DFT results

Crystal, System, Functional, Remark, Result
otherwise clean GaAs(110) surface, "reaction PH3(g) + Cl* → PH2* + HCl(g) (exchange with a surface group; the molecule's H atom bonds to the surface group's Cl atom, and the rest of the molecule stays on the surface) at a surface Ga atom, H bonded to a neighbouring As, A = 1.35 nm² per cell", RPBE//r2SCAN+rVV10, not checked against measurements, "adsorption energy of the reactant before it reacts (negative values mean binding) -0.34 eV; reaction energy ΔE, separated reactants → separated products 1.03 eV; energy of the adsorbed products relative to the separated reactants, before desorption 0.97 eV; desorption energy of the gas-phase product 0.06 eV"
otherwise H-covered Si(001)-2×1, "reaction GeH3SiH3(g) → GeH2SiH3* + H* (dissociative adsorption) at the two atoms of one dimer (bare Si and bare Si), 2.36 nm² cell", HSE06-D3(BJ)//r2SCAN+rVV10 with a ωB97M-V cluster correction, not checked against measurements, ΔE_ads of the pre-reaction complex (negative when bound) -0.60 eV; E_rxn of the product vs. separated reactants -2.80 eV
clean GaN (10-10), "reaction N2H4(g) → N2H3* + H* (dissociative adsorption; N2H3 goes to the Ga atom and H to the N atom) at two top atoms that face each other across a trough (bare Ga and bare N), periodic surface cell, 1.32 nm²", HSE06-D3(BJ)//r2SCAN+rVV10, not checked against measurements, "adsorption energy of the reactant before it reacts (negative values mean binding) -2.11 eV; reaction energy with the separated reactants as the zero of energy, to the product -2.59 eV"
OH-covered a-InGaZnO4 with 6.9 OH sites per nm², "reaction O-H* + SiH2Cl2 → O-SiH2Cl* + HCl (first ligand exchange), slab area 1.16 nm² per cell", rev-vdW-DF2//r2SCAN+rVV10, not checked against measurements; one patch of a glass that a learned potential made, "ΔE_ads of the pre-reaction complex (negative when bound) -0.93 eV; overall reaction energy ΔE (isolated reactants → isolated products) -0.40 eV; energy of the separated products relative to the separated reactants for the best site identified -0.58 eV; reaction energy ΔE_r before product desorption, referenced to the separated reactants -0.90 eV; E_des of the gas-phase product 0.50 eV"
F-terminated α-cristobalite SiO2(101) (4.9 F nm⁻²), "etch step (*O)3SiF + H(g) → (*O)2SiF• + *OH (H• breaking the Si-O back bond, from the O side), supercell cross-section 1.63 nm²", rev-vdW-DF2//r2SCAN+rVV10, not checked against measurements, ΔE_ads prior to reaction (< 0 when bound) -0.07 eV; product energy minus the sum of the isolated reactant energies 0.77 eV; ΔE_r for the best of the sites examined (separated reactants to product) 0.48 eV
"hydroxylated monoclinic-phase HfO2 (-111), OH site density 2.3 per nm² terminal plus 2.3 per nm² bridging", "reaction O-Hf(OtBu)3* + H2O → O-Hf(OH)(OtBu)2* + tBuOH (co-reactant's ligand exchange; following O-H* + Hf(OtBu)4 → O-Hf(OtBu)3* + tBuOH; the grafted Hf is bonded to two O of the surface), periodic surface cell, 1.31 nm²", rev-vdW-DF2//r2SCAN+rVV10, not checked against measurements, "adsorption energy of the reactant before it reacts (negative values mean binding) -1.19 eV; reaction energy ΔE, separated reactants → separated products -0.27 eV; energy of the adsorbed products relative to the separated reactants, before desorption -1.35 eV; desorption energy of the gas-phase product 1.08 eV"
β-Si3N4(0001) with 6.0 NH2 and 6.0 NH per nm², "etch step (*N)2(*NH)Si(CF3) + HF(g) → (*N)2(*NH)SiF + CHF3(g) (HF replacing CF3), 1.50 nm² cell", HSE06-D3(BJ)//r2SCAN+rVV10 with a ωB97M-V cluster correction, not checked against measurements, ΔE_ads prior to reaction (< 0 when bound) -0.55 eV; overall reaction energy (isolated reactants to isolated products) -1.78 eV; reaction energy before product desorption (relative to isolated reactants) -2.07 eV; desorption energy E_des of the volatile product 0.29 eV
clean GaSb(110), "reaction Te(C2H5)2(g) → TeC2H5* + C2H5* (dissociative adsorption; TeC2H5 goes to the Sb atom and C2H5 to the Ga atom) at two bonded surface atoms (bare Ga and bare Sb), 1.58 nm² cell", rev-vdW-DF2//r2SCAN+rVV10, not checked against measurements, "adsorption energy of the reactant before it reacts (negative values mean binding) -1.19 eV; reaction energy with the separated reactants as the zero of energy, to the product -0.56 eV; energy of reaction from isolated reactants to product, at the best site identified -1.28 eV"
hydroxylated anatase TiO2(001) with 4.7 terminal OH/nm², "reaction O-H* + Ta(NMe2)5 → O-Ta(NMe2)4* + HNMe2 (first ligand exchange), periodic surface cell, 1.28 nm²", r2SCAN+rVV10, "not checked against measurements; charge probably enters the slab's conduction band, so it's sensitive to the k-mesh and method", adsorption energy of the reactant before it reacts (negative values mean binding) -0.86 eV
"Si0.5Ge0.5(100)-(2×1), with one F on each dimer atom", "etch step F2(g) → F (on a further Ge) + F (on a further Si), with the surface's Si-Ge and Ge-F parted, and Ge-F formed (the first reaction of F2 near the Si-Si back bond of (*Si)SiF3; once the site has reacted with 2 F2), near the site: one Si atom starts bonded to Si at 2.34, Si at 2.36, Si at 2.38, Ge at 2.40 Å, 1.22 nm² cell", RPBE//r2SCAN+rVV10, not checked against measurements; one random arrangement of the alloy, ΔE_ads before reaction (negative if bound) 0.19 eV; reaction energy with the separated reactants as the zero of energy -4.95 eV
Ge(111) with a single hydrogen atom chemisorbed on each first-layer germanium atom, "etch step (*Ge)SiBr3 + HBr(g) → *GeH + SiBr4(g) (HBr breaking the last Si-Ge back bond), supercell cross-section 1.25 nm²", rev-vdW-DF2//r2SCAN+rVV10, not checked against measurements, ΔE_ads prior to reaction (< 0 when bound) -0.23 eV; overall reaction energy (isolated reactants to isolated products) -0.07 eV
F-terminated bixbyite In2O3(111) (3.4 F nm⁻²), "ligand transfer F* + SiCl4 → Cl* + SiFCl3, which hands Cl to a top In atom (originally bonded to 3 O and 3 F), 1.78 nm^2 surface supercell", RPBE//r2SCAN+rVV10, not checked against measurements; the reagent may bind far more strongly at the surface's O, ΔE_ads before reaction (negative if bound) 0.36 eV
otherwise clean InSb(110) surface, "reaction AsH3(g) + CH3* → AsH2* + CH4(g) (exchange with a surface group; the molecule's H atom bonds to the surface group's C atom, and the rest of the molecule stays on the surface) at a surface In atom, H bonded to a neighbouring Sb, A = 1.80 nm² per cell", RPBE//r2SCAN+rVV10, not checked against measurements, "adsorption energy of the reactant before it reacts (negative values mean binding) -0.01 eV; reaction energy ΔE, separated reactants → separated products -0.86 eV; energy of the adsorbed products relative to the separated reactants, before desorption -0.72 eV; desorption energy of the gas-phase product -0.13 eV"
"H/Ge(001)-(2×1), H-covered everywhere but the reaction site", "reaction SiH3CH3(g) → SiH3* + CH3* (dissociative adsorption; SiH3 goes to the Sn atom and CH3 to the Ge atom) at neighbouring atoms of two dimers in one row (bare Ge and bare Sn), periodic surface cell, 2.56 nm²", rev-vdW-DF2//r2SCAN+rVV10, not checked against measurements, "adsorption energy of the reactant before it reacts (negative values mean binding) -0.45 eV; reaction energy with the separated reactants as the zero of energy, to the product -1.09 eV"
"diamond(111), with one H on each top C atom", "etch step (*C)3CH + HF(g) → (*C)3CF + H2(g) (HF replacing H), 0.88 nm² cell", rev-vdW-DF2//r2SCAN+rVV10, not checked against measurements, ΔE_ads prior to reaction (< 0 when bound) -0.10 eV; overall reaction energy (isolated reactants to isolated products) 0.61 eV; reaction energy before product desorption (relative to isolated reactants) 0.56 eV; desorption energy E_des of the volatile product 0.05 eV
(110)-oriented MgF2 surface, "ligand transfer F* + BCl3 → Cl* + BFCl2, which hands Cl to a top Mg atom (originally bonded to 5 F; already with 1 Cl in place of as many F), 1.58 nm^2 surface supercell", RPBE//r2SCAN+rVV10, not checked against measurements, "ΔE_ads before reaction (negative if bound) 0.21 eV; ΔE from separated reactants to adsorbed products, prior to desorption 0.80 eV"
"hydroxylated ZnO (wurtzite) (0001), 5.6 bridging OH/nm^2", "reaction O-ZnMe* + H2O → O-Zn(OH)* + CH4 (co-reactant's ligand exchange; following O-H* + ZnMe2 → O-ZnMe* + CH4; the grafted Zn is bonded to one O and one OH of the surface), periodic surface cell, 1.08 nm²", ωB97M-V//r2SCAN+rVV10, not checked against measurements; the polar slab has an unscreened field, "adsorption energy of the reactant before it reacts (negative values mean binding) -1.10 eV; reaction energy ΔE, separated reactants → separated products -0.82 eV; energy of the adsorbed products relative to the separated reactants, before desorption -0.97 eV; desorption energy of the gas-phase product 0.15 eV"
"monoclinic ZrO2(-111) surface, hydroxylated to 2.3 terminal OH nm⁻² and 2.3 bridging OH nm⁻², with 2.3 H2O nm⁻²", "reaction O-H* + Zr(NMe2)4 → O-Zr(NMe2)3* + HNMe2 (first ligand exchange), periodic surface cell, 1.33 nm²", rev-vdW-DF2//r2SCAN+rVV10, not checked against measurements; other bonds change too, "adsorption energy of the reactant before it reacts (negative values mean binding) -1.18 eV; reaction energy ΔE, separated reactants → separated products -1.57 eV; energy of the adsorbed products relative to the separated reactants, before desorption -1.40 eV"
hydroxylated alpha-Al2O3 (0001) surface with 15.3 bridging OH groups per square nanometre, "reaction O-H* + Co(iPr-amd)2 → O-Co(iPr-amd)* + HiPr-amd (first ligand exchange; iPr-amd = N,N'-diisopropylacetamidinato), periodic surface cell, 1.37 nm²", HSE06-D3(BJ)//r2SCAN+rVV10, not checked against measurements; a bond of the adsorbed molecule has already changed, adsorption energy of the reactant before it reacts (negative values mean binding) -1.43 eV
clean GaP(001)-2×4 with mixed dimers, "reaction AsH2C(CH3)3(g) → AsHC(CH3)3* + H* (dissociative adsorption; AsHC(CH3)3 goes to the Ga atom and H to the P atom) at the two atoms of one dimer (bare Ga and bare P), 2.36 nm² cell", r2SCAN+rVV10, not checked against measurements, ΔE_ads of the pre-reaction complex (negative when bound) -0.91 eV; E_rxn of the product vs. separated reactants -1.16 eV
bare InP(110), "reaction PH2C(CH3)3(g) → PHC(CH3)3* + H* (dissociative adsorption; PHC(CH3)3 goes to the In atom and H to the P atom) at two top atoms that face each other across a trough (bare In and bare P), slab area 1.47 nm² per cell", rev-vdW-DF2//r2SCAN+rVV10, not checked against measurements, ΔE_ads of the pre-reaction complex (negative when bound) -1.04 eV; E_rxn of the product vs. separated reactants -0.55 eV
β-Ga2O3(010) slab hydroxylated with 5.8 terminal and 5.8 bridging OH per nm², "reaction O-H* + SiCl4 → O-SiCl3* + HCl (first ligand exchange), slab area 1.37 nm² per cell", HSE06-D3(BJ)//r2SCAN+rVV10, not checked against measurements; includes a rearrangement of the surface; other bonds change too, ΔE_ads of the pre-reaction complex (negative when bound) -1.26 eV
(01-12) surface of α-AlF3 at its hexacoordinate site, "ligand transfer F* + AlCl(CH3)2 → Cl* + AlF(CH3)2, which hands Cl to a top Al atom (originally bonded to 6 F; already with 2 Cl in place of as many F), 1.92 nm^2 surface supercell", r2SCAN+rVV10, not checked against measurements, ΔE_ads before reaction (negative if bound) -2.28 eV
bare InAs(110) facet, "reaction SiH3(NiPr2) → SiH3* + NiPr2* (dissociative adsorption), periodic surface cell, 1.57 nm²", rev-vdW-DF2//r2SCAN+rVV10, not checked against measurements, "adsorption energy of the reactant before it reacts (negative values mean binding) -0.62 eV; reaction energy with the separated reactants as the zero of energy, to the product 0.09 eV; energy of reaction from isolated reactants to product, at the best site identified -0.06 eV"
bare AlAs(110), "reaction Te(C2H5)2(g) → TeC2H5* + C2H5* (dissociative adsorption; TeC2H5 goes to the As atom and C2H5 to the Al atom) at two bonded surface atoms (bare Al and bare As), slab area 1.36 nm² per cell", HSE06-D3(BJ)//r2SCAN+rVV10, not checked against measurements, ΔE_ads of the pre-reaction complex (negative when bound) -1.80 eV; E_rxn of the product vs. separated reactants -1.91 eV
adsorbate-free Nb(110), "etch step CHF3(g) → CHF (on 4 Nb) + 2 F (each on 3 Nb) (CHF3 breaking its C-F bond), 1.23 nm^2 surface supercell", r2SCAN+rVV10, not checked against measurements, ΔE_ads before reaction (negative if bound) -0.21 eV; reaction energy with the separated reactants as the zero of energy -5.40 eV
otherwise clean InN(10-10) surface, "reaction NH3(g) + Cl* → NH2* + HCl(g) (exchange with a surface group; the molecule's H atom bonds to the surface group's Cl atom, and the rest of the molecule stays on the surface) at a surface In atom, H bonded to a neighbouring N, A = 1.61 nm² per cell", RPBE//r2SCAN+rVV10, not checked against measurements, "adsorption energy of the reactant before it reacts (negative values mean binding) -1.09 eV; reaction energy ΔE, separated reactants → separated products 0.99 eV"